First-principles data

1. In$_{2}$Al$_{4}$N$_{3}$P$_{3}$ (P3m1, no. 156), fixed In$_{2}$Al$_{4}$N$_{3}$As$_{3}$ cell: rSCAN density of states within about 0.4 eV of the Fermi level 0.044 states/eV per atom